VWPd (P4/nmm, #129) by r2SCAN (remark: doubtful: the cell and its end members may not have kept one structure) => energy of mixing from V2Pd and W2Pd in the P4/nmm structure 52.31 meV/atom